When InNbS2 (P-6m2, hexagonal) is calculated with r²SCAN+rVV10, the net magnetic moment μ is 0.00 μB/atom.
We ran r²SCAN+U on LiTiF5 (C2/c) and found that its net magnetic moment μ is 0.00 μB/atom.
When SrZrSi2O7 (P21/c) is calculated with r²SCAN, the net magnetic moment μ is 0.00 μB/atom.
We ran r²SCAN+rVV10 on LiBa2Rh (R3m, rhombohedral) and found that its net magnetic moment μ is 0.00 μB/atom.
When LiThRh2 (P4/mmm) is calculated with r²SCAN, the net magnetic moment μ is 0.00 μB/atom.
When Y2AuGe (Amm2, orthorhombic) is calculated with r²SCAN, the net magnetic moment μ is 0.00 μB/atom.
When Heusler ScNi2Sn is calculated with r²SCAN, the net magnetic moment μ is 0.00 μB/atom.
When La6Mg23P (Fm-3m) is calculated with r²SCAN, the net magnetic moment μ is 0.00 μB/atom.
We ran r²SCAN on TlAgCdTe3 (Cm) and found that its net magnetic moment μ is 0.00 μB/atom.
When Y4InSe3 (R-3m) is calculated with r²SCAN, the net magnetic moment μ is 0.00 μB/atom.
We ran r²SCAN on TaTc (Pm-3m, cubic) and found that its net magnetic moment μ is 0.00 μB/atom.
When Bi3V16O32 (P1) is calculated with r²SCAN+U (remark: the magnetic order is undecided), the net magnetic moment μ is 0.45 μB/atom.